DFT results

Cl interstitial in amorphous Ga-Zn-O (Ga:Zn = 5:1) was studied in HSE06 (relaxed in HSE06) (remark: a learned potential made the glass; not checked against measurements; a lower hop is often missed; one hop doesn't show how mobile it is), where its spread (standard deviation) across sites of the lowest one-hop diffusion barrier of Cl, charge -1 equals 0.51 eV.
Within HSE06 (relaxed in HSE06), Cl on O's site in amorphous In-Ga-Zn oxide (In:Ga:Zn = 3:1:1) (remark: a learned potential made the glass; not checked against measurements; a lower hop is often missed; one hop doesn't show how mobile it is) is found to have a spread (standard deviation) across sites of the lowest one-hop diffusion barrier of Cl, charge +1 of 0.89 eV.